First-principles data

When W diffusion along the (10-11)[1-210] symmetric tilt grain boundary in hcp Ru is calculated with RPBE (remark: the same calculation in r2SCAN missed its lab check), the migration barrier of the W_Ru–V_Ru complex in the [12̄10] direction is 1.85 eV and the migration barrier of the W_Ru–V_Ru complex in the [101̄2̄] direction is 2.38 eV.